Simulation summary

## Ta2MgS4 in Imm2, N_S (4-fold site), 1/20 substitution
r2SCAN+SOC results
remark: doubtful: it includes the strain energy of another functional's geometry
substitutional energy: 0.83 eV

## Co2Pt4CuAl in Cm, (010) surface, 6.8 Å film
hybrid DFT (HSE06) results
net spin moment: 0.69 μ_B/atom

## PtCs2F4Cl2 in I4/mmm, (100)-oriented surface, 7.0 Å thin film
DFT (r2SCAN) results
calculated bandgap energy: 2.45 eV

## Al6Ga2N7P in P3m1, Zn_Ga (next to 1 N), 12.5% Zn-doped
HISS results
average DOS within approximately ±0.4 eV of the Fermi level: 0.020 states/eV per atom

## Sc2HfIr2 in P-3m1, (11-20) surface, 8.9 Å film
DFT (LDA) results
average DOS within approximately ±0.2 eV of the Fermi level: 0.847 states/eV per atom

## TiZr2Hf2N5 in I4mm, V_Hf^0 (site 1 of 2), 50-atom simulation cell, with respect to the elemental phases
PET-MAD-S 1.6 (machine-learned potential) results
E_f: 1.57 eV

## Zn5S2SeTe2 in R3m
DFT (LDA) results
calculated width of the largest electronic gap close to EF: 0.280 eV
calculated gap between the highest occupied and lowest unoccupied levels: 0.280 eV

## ordered Cd0.5Zn0.5S in Pna2_1, (110)-oriented surface, 10.3 Å thin film
hybrid DFT (HSE06) results
γ_surf: 0.66 J/m2

## In8Hf5Y in Cm, middle dopant pair
r2SCAN+SOC results
average DOS within approximately ±0.4 eV of the Fermi level: 0.647 states/eV per atom

## 6H-Ta2SrBa3O9, Sr_Ta^0, supercell of 30 atoms
DFT (r2SCAN) results
mean outward relaxation of the nearest neighbours around the defect: 0.379 Å
largest displacement of a host atom: 0.722 Å

## Zr4ScN5 in I4/m, (110)-oriented surface, 10.1 Å thin film
DFT (r2SCAN) results
workfunction: 2.31 eV

## Pt3Pd in P63/mmc, (0001) surface, 9.3 Å film
MACE-MPA-0 (machine-learned potential) results
γ_surf: 1.43 J/m2

## InLa2Ge in Amm2, (110)-oriented surface, 9.4 Å thin film
PET-OMat-S (machine-learned potential) results
γ_surf: 0.68 J/m2

## Sc2PBi in P6_3/mmc, As_Bi, 1/8 substitution
DFT (PBEsol) results
average DOS within approximately ±0.4 eV of the Fermi level: 0.542 states/eV per atom

## Mn2FeS4 in Cm, V_S^0 (site 2 of 3), 28-atom simulation cell, with respect to the elemental phases
DFT (PBEsol) results
E_f: 2.70 eV

## PtLi2H6 in Fm-3m, (111)-oriented surface, 11.4 Å thin film
DFT (r2SCAN) results
CBM depth below vacuum: 2.79 eV